DFT results

Calculations on the recoil ejection of SiF from the surface of Si(110), with one H on each top Si atom, then modified (H replaced by F: 9.6 per nm²) (kick along the outward normal to the group SiF as a whole, which has 3 Si-Si bonds to the surface and whose Si lies 1.34 Å below the highest atom, 1.25 nm² cell at 0 K, one trajectory after a recoil of 8.71 eV) with r²SCAN molecular dynamics yield a maximum displacement magnitude among slab atoms when the SiF has just cleared the surface of 0.56 Å. With r²SCAN molecular dynamics, we obtain for the recoil ejection of HfF5 from the surface of initially bare amorphous HfO2, then modified (O replaced by 2 F: 5.0 per nm²) (kick along the outward normal to the group HfF5 as a whole with ligands that it shared with its neighbours, which has 1 Hf-F and 4 F-Hf bonds to the surface and whose Hf lies 1.87 Å below the highest atom, 1.19 nm² cell at 0 K, one trajectory after a recoil of 13.05 eV) (remark: a learned potential made the glass) a maximum displacement magnitude among slab atoms when the HfF5 has just cleared the surface of 2.49 Å. With r²SCAN molecular dynamics, we obtain for the recoil ejection of TiO2 from the surface of TiN(100), initially bare, with N swapped for 2 O at 1.4 nm⁻² (kick along the outward normal to the group TiO2 as a whole with ligands that it shared with its neighbours, which has 4 Ti-N and 4 O-Ti bonds to the surface and whose Ti lies 1.65 Å below the highest atom, 0.71 nm² cell at 0 K, one trajectory after a recoil of 13.15 eV) a maximum displacement magnitude among slab atoms when the TiO2 has just cleared the surface of 0.23 Å. Calculations on the recoil ejection of AlF from the surface of F/Al(110) at a coverage of 13.3 atoms/nm² (kick along the outward normal to the group AlF as a whole with ligands that it shared with its neighbours, which has 1 Al-Al, 5 Al-F and 1 F-Al bonds to the surface and whose Al lies 2.37 Å below the highest atom, 0.90 nm² cell at 0 K, one trajectory after a recoil of 12.36 eV) with r²SCAN molecular dynamics yield a maximum displacement magnitude among slab atoms when the AlF has just cleared the surface of 3.37 Å. Calculations on the recoil ejection of HCl from the surface of rearranged form of amorphous SiO2 with OH, then modified (added HCl: 0.7 per nm²) (kick along the outward normal to the group HCl as a whole, which has no covalent bonds to the surface and whose Cl lies 0.22 Å below the highest atom, 1.45 nm² cell at 0 K, one trajectory after a recoil of 0.5007 eV) with r²SCAN molecular dynamics (remark: a learned potential made the glass) yield a maximum displacement magnitude among slab atoms when the HCl has just cleared the surface of 0.51 Å. With r²SCAN molecular dynamics, we obtain for the recoil ejection of SiO from the surface of initially bare β-Si3N4(10-10), then modified (2 N replaced by 3 O: 6.0 per nm²) (kick along the outward normal to the group SiO as a whole with ligands that it shared with its neighbours, which has 3 Si-O and 1 O-Si bonds to the surface and whose Si lies 2.42 Å below the highest atom, 1.32 nm² cell at 0 K, one trajectory after a recoil of 29.02 eV) a maximum displacement magnitude among slab atoms when the SiO has just cleared the surface of 0.84 Å.